PBE0-D3(BJ)/SMD//B3LYP-D4 run on the aqueous oxidation of the Si-Si bond of SiF3-Si(SiH3)3 (a cluster model of silicon) by H2O2, 3 further explicit waters, etchant at 1 mol/L, multistep oxidation (remark: this method missed its lab check) finished: ΔG‡ at 25 °C (maximum rise in G from the reactants or any prior minimum) = 42.2 kJ/mol, log10 of the Eyring rate constant per bond (s⁻¹) at 25 °C and 1 M etchant = 5.4
PBE0-D3(BJ)/SMD//B3LYP-D4 run on aqueous cleavage of the Si-O bond of Si(CH2SiH3)(OH)2-OSiH3 (a cluster model of a low-k film or a silane's monolayer) by F⁻, extra explicit waters: 3, etchant: 1 M, mechanism: associative (remark: this method missed its lab check) finished: ΔG‡ at 25 °C (maximum rise in G from the reactants or any prior minimum) = 68.7 kJ/mol, log10 of the Eyring rate constant per bond (s⁻¹) at 25 °C and 1 M etchant = 0.8